Computed values

Formula & Symmetry & System & Functional & Remark & Substitutional energy [eV] \\
\hline
BaSrCa2Cu & P2/m, No. 10 & La_Ba, substituted fraction x = 1/6 & r2SCAN & doubtful: it includes the strain energy of another functional's geometry & 0.63 \\